When a (010)-oriented surface of orthorhombic SrCa3Ge2 [Pmc21] (9.0 Å film) is calculated with DFT-HSE06, the calculated smallest valence-to-conduction band gap at the same k-point is 0.397 eV.